Simulation summary

Si(001)-2x1:H, reaction SiHCl(g) + H* → SiH2Cl* (insertion in a surface bond) at a surface Si atom, 2.36 nm² cell by transition-state theory on ωB97M-V//r2SCAN+rVV10 (remark: not checked against measurements) -> log10 of the rate constant in s⁻¹ from the adsorbed state at 800 °C 11.3, log10 of the rate constant in s⁻¹ from the adsorbed state at 1000 °C 11.6
OH-terminated amorphous SiO2 (4.1 OH/nm²), reaction O-H* + (O)2InMe* → (O)3In* + CH4 (later ligand exchange; following O-H* + InMe3 → O-InMe2* + CH4 and then O-H* + O-InMe2* → (O)2InMe* + CH4; the grafted In is bonded to two O of the surface), 1.45 nm² cell by transition-state theory on HSE06-D3(BJ)//r2SCAN+rVV10 (remark: r2SCAN+rVV10 missed its lab check on barriers; may be largely strain; one patch of a glass that a learned potential made) -> log10(k/s⁻¹) from the start of the reaction path at 100 °C -5.3, log10(k/s⁻¹) from the start of the reaction path at 200 °C -1.5, log10(k/s⁻¹) from the start of the reaction path at 300 °C 0.9, log10(k/s⁻¹) from the start of the reaction path at 400 °C 2.6
Cl-covered Si(001)-2×1, reaction P(SiH3)3(g) + Cl* → P(SiH3)2* + SiH3Cl(g) (exchange with a surface group; the two bonds swap partners) at a surface Ge atom next to Ge, 2.36 nm² cell by transition-state theory on HSE06-D3(BJ)//r2SCAN+rVV10 (remark: not checked against measurements) -> log10 of the rate constant in s⁻¹ from the adsorbed state at 800 °C 5.6, log10 of the rate constant in s⁻¹ from the adsorbed state at 1000 °C 6.2
clean Si(001)-2×1, strained by +1.5% in its plane, reaction In (second layer) + Si (top layer) → In (top layer) + Si (second layer) (direct exchange between the top two layers; the two bonded atoms swap places directly, with no adatom or vacancy to help), 2.44 nm² cell by transition-state theory on HSE06-D3(BJ)//r2SCAN+rVV10 (remark: not checked against measurements) -> log k (base 10, s⁻¹), 400 °C 3.4, log k (base 10, s⁻¹), 600 °C 5.7, log k (base 10, s⁻¹), 800 °C 7.1, log k (base 10, s⁻¹), 1000 °C 8.1
hydrogen-covered germanium (001)-2×1 surface with its in-plane lattice parameter changed by −1.5%, reaction H* + H* → H2(g) (recombinative desorption) at the two atoms of one dimer (Ge-H and Ge-H), 2.48 nm² cell by transition-state theory on rev-vdW-DF2//r2SCAN+rVV10 (remark: r2SCAN+rVV10 missed its lab check on barriers) -> log k (base 10, s⁻¹), 300 °C -2.0, log k (base 10, s⁻¹), 400 °C 0.4, log k (base 10, s⁻¹), 500 °C 2.1